* perovskite YRuO3, fluorine at an interstitial site: r2SCAN meta-GGA binding energy of a single interstitial F atom 0.56 eV, relaxation volume Ω_rel of an interstitial fluorine atom 7.8 Å3, F-induced change in net cell magnetic moment (one atom added) 1 Bohr magnetons
* layered perovskite strontium orthotitanate, ISPIN = 1: r2SCAN meta-GGA mass density 5.01 g/cm³, crystal binding energy relative to isolated atoms 6.15 eV/atom [measured: Sr2TiO4 (I4/mmm): density 4.7 g/cm³]
* Zr6FeAl2 in No. 189: r2SCAN meta-GGA shear modulus G 52 GPa, tensile modulus 133 GPa
* cinnabar-type cadmium telluride(10-12) surface: HSE06, as a correction to r2SCAN+rVV10 HSE06-calculated ionization energy (IE) 5.65 eV, electron affinity χ of the lowest-energy surface calculated with HSE06 4.59 eV [measured: CdTe (F-43m): ionisation energy 5.7 eV; CdTe (cubic, F-43m): electron affinity 4.28 eV]